Computed values

| Crystal | Symmetry | System | Theory | Remark | Result |
|---|---|---|---|---|---|
| clean (110) surface of tantalum | - | surface Ta atom (bonded to 10 Ta, and to 2 C and Ru of the adsorbate; 0.1 Å above the adsorbate-free surface's top heavy atom) beside the adsorbed product of the step Ru(dmbd)(CO)3 → Ru(dmbd)(CO)2* + CO* (dmbd = 2,3-dimethylbutadiene), coverage 0.81 per nm² | r²SCAN+rVV10 | the product may have lower forms | shortest Ta-Ta bond distance 2.80 angstrom; Ta-Ta bond length (max) 3.54 angstrom; length of the shortest tantalum–carbon bond to the adsorbate 2.04 angstrom; longest Ta–C bond length to the adsorbate 2.13 angstrom; distance from surface Ta to the bonded Ru atom of the adsorbate 2.72 angstrom |
| (110)-oriented silicon in which every top surface atom carries one H atom | - | etch step (*Si)(*SiH)2SiF + HF(g) + HF(g) → (*SiH)2SiF2 + *SiH + HF(g) (HF breaking the Si-Si back bond, with a second HF as the proton's relay), 1.25 nm² cell | rev-vdW-DF2//r²SCAN+rVV10 | r2SCAN+rVV10 missed its lab check on barriers | intrinsic activation barrier (referenced to the adsorbed reactants) 1.80 eV; E(TS) − E(separated reactants) 1.12 eV; reverse barrier height (from an intermediate state) 2.26 eV |
| bare molybdenum(110) | - | reaction Ru(EtCp)2 → C14H17Ru* + H* (by C-H scission; Ru(EtCp)2 = bis(ethylcyclopentadienyl)ruthenium) at a full inhibitor layer of pyridine (bound by pyridine → C5H4N* + ½ H2; 4.6 per nm²), less one molecule per cell,, 1.54 nm² cell | optB88-vdW//r²SCAN+rVV10 | not checked against measurements; the inhibitors move aside, over an unknown barrier | apparent barrier (transition state vs. separated reactants) 0.08 eV; ΔE‡ (from the adsorbed state) 1.18 eV; E_TS(inhibited) − E_TS(uninhibited), each at its best site 2.56 eV; reaction energy from the separated reactants to the adsorbed products -0.78 eV |
| the gas-phase reaction BH2(OiPr) → BH2(OH) + propene | - | - | r²SCAN-D4//PBE0-D3(BJ) | not checked against measurements | enthalpy of reaction at 298 K 73.6 kJ mol⁻¹ |
| indium zinc oxide (amorphous, 1 In per 3 Zn) | - | In atom (with a share of the trapped electrons; neighbours O at 2.07, 2.12, 2.15 and 2.21 Å; nearest metal Zn at 2.84 Å; 2.03 Å from the defect) at an O vacancy (charge 0; the missing O was bonded to 2 In and 2 Zn; nearest metals Zn at 1.6 Å, In at 2.0 Å, Zn at 2.2 Å, In at 2.6 Å and Zn at 2.7 Å) | HSE06 on r²SCAN geometries | such values missed their lab check, which had only other elements; a learned potential made the glass; it may ionize in a larger cell; the sign means little, as η is near 1 | ¹¹⁵In quadrupole coupling C_Q (eQV_zz/h) 153 MHz; quadrupolar asymmetry 0.99 |
| molybdenum disilicide (MoSi₂) | I4/mmm | off-center F on Mo's site | RPBE + defect scattering theory | not checked against measurements; only the initial slope, as a whole at.% may add far less | isotropic average of the dilute-limit defect resistivity per at.% 83.6 μΩ cm per at.% |
| gaseous InCl2 | - | name: indium dichloride | ωB97X-D3(BJ) | - | harm. freq. (mode 1/3, ascending) 89 cm⁻¹; harm. freq. (mode 2/3, ascending) 342 cm⁻¹; harm. freq. (mode 3/3, ascending) 369 cm⁻¹ |
| TiN | Fm-3m | Al migration by the vacancy mechanism, on N's site, paired with a vacancy of N, rich limits set by the pure elements or spontaneous vacancies, ignoring other compounds | r²SCAN | this method missed its lab check; diffusion in real samples may be far faster | Ti-rich activation energy for diffusion via equilibrium vacancies 2.07 eV; N-rich activation energy for diffusion via equilibrium vacancies 4.28 eV |
| Y₂O₃(111) (bixbyite, hydroxylated, bridging OH: 3.1 nm⁻²) | - | Cl atom (in ClMoO2; bonded to Mo) of the adsorbed product of the step O-H* + MoO2Cl2 → O-MoO2Cl* + HCl, coverage 0.52 per nm² | PBEsol ΔSCF on r²SCAN+rVV10 geometries | not checked against measurements; the product may have lower forms; less sure, as electrons probably drifted into a level that the hole pulls down | ΔE_B(Cl 2p3/2) relative to Mo-bonded Cl in MoO₂Cl₂ gas -2.04 eV |
| B at the (112̄1)[11̄00] symmetric tilt grain boundary of hcp Ru | - | one solute atom per 0.84 nm² | RPBE | the same calculation in r2SCAN missed its lab check | minimum segregation energy over all sites, relative to an interstitial site in bulk Ru (negative if bound) -0.32 eV |
| Al(acac)(CH₃)/Cu(111) | - | acac: acetylacetonate | RPBE//rev-vdW-DF2 | the same calculation in rev-vdW-DF2 missed its lab check | formation energy relative to Al(s), CH₄(g), H₂O(g) and H₂(g) 5.25 eV |
| *CH₃C(NH)NH₂ → *CH₃C(N)NH₂ + *H on the Al/Co-terminated CoAl(110) facet | - | - | rev-vdW-DF2 | not checked against measurements | ΔE_r (each adsorbed species calculated separately) -0.87 eV |